Formula & Case & Theory & Remark & ¹⁷O quadrupole coupling C_Q (eQV_zz/h) [MHz] & Electric-field-gradient (EFG) asymmetry η \\
\hline
underdense amorphous InGaZnO$_4$ of density 5.53 g/cm³ & O atom (bonded to 2 In and 1 Zn; 2.84 Å from the defect) at an O vacancy holding two H (charge +2; as one H on metal and a hydroxyl; the missing O was bonded to 1 In, 1 Ga and 1 Zn; nearest metals Zn at 1.9 Å, In at 2.1 Å, Ga at 2.7 Å, Zn at 3.4 Å and Zn at 3.4 Å) & r2SCAN & such values missed their lab check; a learned potential made the glass; the sign means little, as η is near 1 & 3.49 & 0.94 \\